Calculated properties

* (1 0 0) β-NaFeO2-type magnesium silicon nitride surface, 13.3 Å film: revPBE E$_{vac}$ − E$_{CBM}$ 2.4 eV
* (1 0 0) orthorhombic ordered PbS$_{0.5}$Se$_{0.5}$ surface [Pmn2$_1$, No. 31], 6.4 Å film: HSEsol E$_{vac}$ − E$_{CBM}$ 3.9 eV
* orthorhombic ordered GeS$_{0.5}$Se$_{0.5}$ [Pmc2$_1$, No. 26], atomically thin sheet, 4 layers: rev-vdW-DF2 (remark: doubtful) E$_{vac}$ − E$_{CBM}$ 3.7 eV
* CaV2O6 [C2/m], (110) surface, 6.9 Å film: DFT-PBEsol E$_{vac}$ − E$_{CBM}$ 4.7 eV
* InSbSeSTe, atomically thin sheet: PBE+D3 (remark: doubtful) E$_{vac}$ − E$_{CBM}$ 5.1 eV
* rhombohedral Cs$_2$O (dicesium oxide) [R$\bar{3}$m, No. 166], (11$\bar{2}$0) face, 6.4 Å film: HSE06@PBE E$_{vac}$ − E$_{CBM}$ 1.4 eV [experimental value: Cs2O (R-3m): electron affinity = 0.6 eV (n-type)]
* 24H-cadmium diiodide [P3m1, No. 156], atomically thin sheet, 3 layers: PBE0@PBE E$_{vac}$ − E$_{CBM}$ 3.3 eV
* CdHgS2 [P3m1], (11-20) surface, 8.4 Å film: DFT-PBE E$_{vac}$ − E$_{CBM}$ 4.6 eV
* AlGaAs2 [P-4m2], (100) surface, 6.1 Å film: HSE06@PBE E$_{vac}$ − E$_{CBM}$ 4.6 eV
* (1 1 0) chalcopyrite zinc germanium diphosphide surface, 3.9 Å film: PBE+D3(BJ) E$_{vac}$ − E$_{CBM}$ 4.4 eV [experimental value: ZnGeP2 (I-42d): electron affinity = 3.58 eV]
* (11$\bar{2}$0) rhombohedral ordered Sn$_{0.2}$Ge$_{0.8}$Se$_{0.2}$Te$_{0.8}$ surface [R3m, No. 160], 8.4 Å film: DFT-HSE06 E$_{vac}$ − E$_{CBM}$ 3.9 eV
* rhombohedral moly disulfide, atomically thin sheet, 4 layers: DFT-HSE06 (remark: doubtful) E$_{vac}$ − E$_{CBM}$ 4.0 eV [experimental value: MoS2 (P63/mmc): electron affinity = 4 eV]
* (1 1 0) zinc-blende boron monophosphide surface, 8.0 Å film: DFT-PBEsol E$_{vac}$ − E$_{CBM}$ 5.2 eV
* rhombohedral ordered In$_{0.5}$Ga$_{0.5}$S [R3m, No. 160], atomically thin sheet, 4 layers: r2SCAN+D4 (remark: doubtful) E$_{vac}$ − E$_{CBM}$ 5.3 eV
* (0 0 1) monoclinic ordered Ge$_{0.4}$Si$_{0.6}$ surface [C2/m, No. 12], 10.7 Å film, hydrogen-capped: DFT-r2SCAN E$_{vac}$ − E$_{CBM}$ 3.5 eV
* (0 1 0) orthorhombic CdHgZnTe$_3$ surface [Imm2, No. 44], 9.0 Å film: DFT-r2SCAN E$_{vac}$ − E$_{CBM}$ 3.9 eV